DFT results

crystal, symmetry, method, result
rhombohedral NaSrTeI, R3m, PBEsol, elastic constant C13 12.25 GPa; elastic constant C33 24.89 GPa; elastic constant C44 8.52 GPa; Poisson's ratio (Hill average) 0.282; longitudinal speed of sound in a polycrystal 2.756 km/s; transverse speed of sound in a polycrystal 1.518 km/s
AuAgCu2, I4/mmm, PBEsol, elastic constant C13 148.6 GPa; elastic constant C33 162.7 GPa; elastic constant C44 79.05 GPa; Drude plasma energy (mean over directions) 8.293 eV; Drude plasma energy (in the basal plane) 8.200 eV; Drude plasma energy (along c) 8.476 eV
rhombohedral Li2HfI6, R-3, rVV10, elastic constant C13 7.87 GPa; elastic constant C33 28.56 GPa; elastic constant C44 7.05 GPa; Poisson's ratio (Hill average) 0.262
tetragonal CsScO2, P4/nmm, PBEsol, elastic constant C13 36.09 GPa; elastic constant C33 38.19 GPa; elastic constant C44 23.30 GPa; Poisson's ratio (Hill average) 0.275; longitudinal speed of sound in a polycrystal 4.171 km/s; transverse speed of sound in a polycrystal 2.324 km/s